First-principles data

Task: estimate the PET-MAD-S 1.6 (machine-learned potential) result for La substituting for Ba in BaSrIn2O5 [Cc] (sublattice concentration 1/4).
Answer: substitution energy -1.31 eV

Q: What does rev-vdW-DF2 give for S substituting for C (site 3 of 3) in Hf2CN [C2] (sublattice concentration 1/9) (remark: doubtful: it includes the strain energy of another functional's geometry)?
A: The substitution energy is 0.76 eV.

Task: estimate the GGA-PBEsol result for Se substituting for F in rock salt LiF (sublattice concentration 1/16).
Answer: substitution energy 7.87 eV

Task: estimate the GGA-PBEsol result for As substituting for C (site 1 of 2) in CSi3 [P3m1] (sublattice concentration 1/8) (remark: doubtful: it includes the strain energy of another functional's geometry).
Answer: substitution energy 0.09 eV

Task: estimate the r2SCAN+rVV10 result for Zn substituting for In (site 2 of 2) in In2Ga3AlN6 [P3m1] (sublattice concentration 1/8) (remark: doubtful: it includes the strain energy of another functional's geometry).
Answer: substitution energy 0.72 eV

Q: What does LDA give for Se substituting for Cl (next to 1 Mg and 2 Zn) in a sheet of Mg2ZnCl6 (1 in 18) (remark: doubtful: it includes the strain energy of another functional's geometry)?
A: The substitution energy is 3.43 eV.

Q: What does PET-OMat-S (machine-learned potential) give for Al substituting for Sn in SnPtSe4 [P-3m1] (1 in 4) (remark: doubtful: it includes the strain energy of another functional's geometry)?
A: The substitution energy is -0.92 eV.

Task: estimate the SevenNet-0+D3(BJ) (machine-learned potential) result for N substituting for O in rutile TiO2 [P4_2/mnm] ((001)-oriented, in-plane biaxial strain of -1.2%, 1 of 16 sites doped).
Answer: substitution energy 4.42 eV

Task: estimate the PET-OMat-S (machine-learned potential) result for Cu substituting for Li (next to 1 Cd, 10 Li and 3 Zn) in Li6CdZn [R-3m] (1 in 24).
Answer: substitution energy 0.00 eV

Task: estimate the MACE-MPA-0 (machine-learned potential) result for vanadium substituting for Nb (site 1 of 2) in Nb3Sb [P4_2/mmc] ((001)-oriented, in-plane biaxial strain of -2.4%, 1 of 24 sites doped).
Answer: substitution energy 0.03 eV

Q: What does MACE-MPA-0 (machine-learned potential) give for N substituting for As (site 1 of 6) in ordered Ga0.875Al0.125As [Pm] (sublattice concentration 1/16)?
A: The substitution energy is 0.99 eV.

Q: What does PET-OMat-S (machine-learned potential) give for Al substituting for Ni in Fe2CoNi2 [I4/mmm] (1 in 10)?
A: The substitution energy is -1.15 eV.

Q: What does GGA-PBEsol give for La substituting for Hf in m-HfO2 (sublattice concentration 1/8) (remark: doubtful)?
A: The substitution energy is 3.68 eV.

Q: What does revTPSS give for Sb substituting for Si in AlTaCSi [R3m] (1 in 7) (remark: doubtful: it includes the strain energy of another functional's geometry)?
A: The substitution energy is 0.52 eV.

Q: What does WC give for P substituting for Si (site 1 of 7) in SnSi7 [P3m1] (1 in 28) (remark: doubtful: it includes the strain energy of another functional's geometry)?
A: The substitution energy is 0.14 eV.

Task: estimate the GGA-PBE result for Al substituting for Ge in W2MoGeSi5 [P1] (sublattice concentration 1/4) (remark: doubtful: it includes the strain energy of another functional's geometry).
Answer: substitution energy -0.81 eV